## NiSi [Pnma, No. 62], isostructural with MnP, axes chosen so that b < a < c, pulled parallel to [101], only the axial stress nonzero
r²SCAN results
remark: not well converged with the k-mesh, so an early peak may not be real
tensile Cauchy stress σ at a strain of 1%: 1.76 GPa
tensile Cauchy stress σ at a strain of 2.5%: 4.31 GPa
tensile Cauchy stress σ at a strain of 3.1%: 5.44 GPa
tensile Cauchy stress σ at a strain of 3.8%: 6.16 GPa

## wurtzite-type GaN with boron substituted on 8.33% of the cation sites, (0001) thin film under -2% biaxial strain, one quasirandom Ga$_{44}$B$_{4}$N$_{48}$ supercell
r²SCAN+rVV10 results
Bader charge of Ga (average): 1.67 e
Bader charge of B (average): 2.22 e
Bader charge of N (average): -1.72 e